{"compound": "SiCl2", "space_group": "Pnma", "method": "r2SCAN+rVV10", "net magnetic moment [μB/atom]": 0.00}
{"compound": "S3Sb2", "space_group": "No. 62", "measured": "S3Sb2 (stibnite, Pnma): density 4.65 g/cm³", "method": "r2SCAN+rVV10", "density [g/cm³]": 4.56, "energy above competing phases [meV/atom]": 9, "cohesive energy [eV/atom]": 3.27}
{"compound": "Cu2NaSe2", "space_group": "No. 84", "method": "r2SCAN+rVV10", "density [g/cm³]": 4.81, "cohesive energy [eV/atom]": 3.46, "states at Fermi level [per eV per atom]": 0.281}
{"compound": "Mn2N2Sr", "space_group": "No. 139", "method": "hybrid DFT (HSE06)", "calculated band gap [eV]": 1.60}
{"compound": "HgI2", "space_group": "I-42d", "method": "r2SCAN+rVV10", "net magnetic moment [μB/atom]": 0.00}
{"compound": "FeIr5", "space_group": "No. 123", "method": "DFT (r2SCAN)", "volume [Å³/atom]": 13.9}
{"compound": "double perovskite Ca3O6W", "method": "G0W0@r2SCAN (with r2SCAN's spin-orbit coupling added)", "calculated least direct gap by G0W0 with spin-orbit coupling [eV]": 5.42, "calculated excess of the least direct gap over the band gap by G0W0 with spin-orbit coupling [eV]": 0.22}
{"compound": "BiTaO4", "space_group": "C2/c", "system": "temperature: 300", "method": "Boltzmann equation in PET-OMAD (on a structure that the potential relaxed and DFT didn't)", "mean lattice thermal conductivity at 300 K by the Boltzmann equation in a learned potential [W/(m K)]": 3.90, "lattice thermal conductivity in its best direction at 300 K by the Boltzmann equation in a learned potential [W/(m K)]": 5.00, "lattice thermal conductivity in its worst direction at 300 K by the Boltzmann equation in a learned potential [W/(m K)]": 3.00, "ratio of the best direction's lattice thermal conductivity to the worst's at 300 K by the Boltzmann equation in a learned potential": 1.65, "mean lattice thermal conductivity with one isotope of each element at 300 K by the Boltzmann equation in a learned potential [W/(m K)]": 3.90, "mean width of the phonons, as a share of their frequency, at 300 K by the Boltzmann equation in a learned potential [%]": 3.7}